Simulation summary

In4AsBi3 (R3m) was studied in SevenNet-l3i5 (machine-learned potential), where its heat of formation equals -0.01 eV per atom.

Within DFT-r2SCAN, rhombohedral lithium niobium selenide (LiNbSe3) (#161) is found to have a heat of formation of -0.92 eV per atom.

Within optB88-vdW, rhombohedral Nb6C3N (#146) (remark: doubtful: it includes the strain energy of another functional's geometry) is found to have a heat of formation of -0.73 eV per atom.

Within DFT-r2SCAN, rhombohedral Ge4Sn (#160) is found to have a heat of formation of 0.05 eV per atom.

Within r2SCAN+rVV10, rhombohedral Zn3Mg2S2Te3 (#160) is found to have a heat of formation of -0.88 eV per atom.

Within DFT-HSE06, monoclinic Ir2ZrSSe5 (#8) (remark: doubtful: it includes the strain energy of another functional's geometry) is found to have a heat of formation of -0.74 eV per atom.

Within MACE-MPA-0 (machine-learned potential), Au2CdZn (P4/mmm) is found to have a heat of formation of -0.20 eV per atom.

Within DFT-PBEsol, rhombohedral AlKSbH (#160) is found to have a heat of formation of -0.32 eV per atom.

orthorhombic lead mercury zinc telluride (Pb2HgZnTe4) (#25) was studied in DFT-HSE06, where its heat of formation equals -0.29 eV per atom.

Within DFT-r2SCAN, MgCdSTe (R3m) is found to have a heat of formation of -0.99 eV per atom.

tetragonal beryllium zinc cadmium selenide (BeZnCd2Se4) (#111) was studied in DFT (LDA) (remark: doubtful: it includes the strain energy of another functional's geometry), where its heat of formation equals -0.59 eV per atom.

rhombohedral sodium iridium sulfide (NaIrS2) (#166) was studied in DFT (LDA) (remark: doubtful: it includes the strain energy of another functional's geometry), where its heat of formation equals -0.60 eV per atom.